{"compound": "Y2S3", "space_group": "R-3c", "method": "r2SCAN+rVV10", "modulus of rigidity (G) [GPa]": 28, "tensile modulus [GPa]": 75}
{"compound": "Ge31Si", "space_group": "R-3m, No. 166", "method": "HSE", "calculated band gap [eV]": 0.78}
{"compound": "Ga3NaSe5", "space_group": "P21/c, No. 14", "method": "HSE", "calculated band gap [eV]": 2.66}
{"compound": "B2SeS", "space_group": "P213", "method": "HSE", "calculated band gap [eV]": 0.92}